1. BaBiPo2Te [P2_1/m, No. 11], without spin polarization: r²SCAN+rVV10 formation energy -0.91 eV per atom
2. CaN6 [C2/c, No. 15]: r2SCAN meta-GGA formation energy -0.15 eV per atom; vs experiment: CaN6 (Fddd): formation enthalpy 3.5 kcal/mol, or 0.0217 eV/atom (298 K)
3. Br2CsH [Immm, No. 71]: r²SCAN+rVV10 formation energy -1.17 eV per atom
4. CaCuS3Sc [Cmcm, No. 63]: r2SCAN meta-GGA formation energy -1.81 eV per atom
5. Ag3CsS2 [C2/m, No. 12]: r2SCAN meta-GGA formation energy -0.51 eV per atom
6. FNTh [P4/nmm, No. 129]: r2SCAN meta-GGA formation energy -3.13 eV per atom
7. CuPbS3Sc [C2/m, No. 12]: r2SCAN meta-GGA formation energy -1.18 eV per atom
8. Pt13In9 [C2/m]: r2SCAN meta-GGA formation energy -0.53 eV per atom
9. La3Sn [Pm-3m, No. 221]: r²SCAN+rVV10 formation energy -0.58 eV per atom
10. Cd5I2Se4 [P-4m2, No. 115]: optB86b-vdW formation energy -0.56 eV per atom
11. LiMg3Pt2 [Pn-3m]: r²SCAN+rVV10 formation energy -0.48 eV per atom
12. InNaS2 [R-3m, No. 166]: HSE06 hybrid DFT formation energy -1.00 eV per atom